Sn3HfS2Se6 (P3m1) by LDA → average electron effective mass 0.49 m_0
BiAs3Se3Te3, ultrathin sheet, with the lattice vectors of BiSb3Se3Te3 by rSCAN → average electron effective mass 0.13 m_0
Cs3Cl2Br (P-6m2) by PBE+D3 → average electron effective mass 0.42 m_0
TiSi3O8 (P-4m2) by r²SCAN (remark: doubtful) → average electron effective mass 3.68 m_0
Li9P2N (R-3m), (10-10) biaxial strain, ε = +3% by optB86b-vdW → average electron effective mass 0.39 m_0
LiAsSe2 (R-3m) by GGA-PBE → average electron effective mass 0.16 m_0
Si5GeN8 (Cc), [001]–[010] shear strain: +6.75% by AM05 → average electron effective mass 0.53 m_0
KRbH2 (P4/mmm) by r²SCAN (remark: doubtful) → average electron effective mass 0.44 m_0
magnesium hafnate (P4mm), with the lattice vectors of MgTiO3 by SCAN → average electron effective mass 0.41 m_0
Al3PAs2 (P3m1) by LDA → average electron effective mass 0.32 m_0
CuPb2TeO6 (I4/m), (001) biaxial strain, ε = -1% by PBE+U → average electron effective mass 1.69 m_0
BiAgK2 (Cmcm) by GGA-PBEsol → average electron effective mass 0.16 m_0
AuInS3 (C2/c), ε_biax = +2.4% in the (100) plane, all other strains zero by GGA-PBE → average electron effective mass 0.79 m_0
Al4Ba2AsP3 (P2_1), -1% [100] uniaxial strain by GGA-PBE (remark: doubtful: the k-points may have missed a band edge, or a crossing of bands) → average electron effective mass 0.61 m_0
ScAlN2 (Pna21), -2.25% biaxial strain in the (100) plane by optB88-vdW → average electron effective mass 1.00 m_0
Al4Te2SeS (P3m1) by PBE+D3(BJ) → average electron effective mass 0.46 m_0